Computed values

At the r2SCAN meta-GGA level, CrCoP2 (space group P21/m) shows a free-carrier plasma frequency of 2.63 eV, a root-mean-square Fermi velocity of 2.55 ×10⁵ m/s, a bulk resistivity × electron mean free path of 19.9 ×10⁻¹⁶ Ω m², a ħω_p,min of 2.02 eV, a max. plasma freq. of 3.46 eV and a ρ × λ (best axis) of 10.9 ×10⁻¹⁶ Ω m².